{"compound": "gas-phase reaction [Mo(OEt)4]2 → 2 Mo(OEt)4", "method": "r2SCAN-D4//PBE0-D3(BJ)", "remark": "not checked against measurements; a ground state's spin is unsure", "ΔH_298K of dissociation [kJ mol⁻¹]": 184.0}
{"compound": "gas-phase reaction Mo2Br8 → 2 MoBr4", "method": "ωB97M(2)//PBE0-D3(BJ)", "remark": "not checked against measurements; a ground state's spin is unsure", "dissociation enthalpy (T = 298 K) [kJ mol⁻¹]": 55.8}
{"compound": "gas-phase reaction [Ta(OMe)5]2 → 2 Ta(OMe)5", "method": "PBE0-D3(BJ)", "remark": "not checked against measurements", "ΔH_298K of dissociation [kJ mol⁻¹]": 139.7, "molar reaction entropy Δ_rS_m at 298 K and 1 bar [J/(mol K)]": 244}
{"compound": "the gas-phase reaction Ti2Cl8 → 2 TiCl4", "method": "rev-vdW-DF2//PBE0-D3(BJ)", "remark": "not checked against measurements", "dissociation enthalpy (T = 298 K) [kJ mol⁻¹]": 5.2}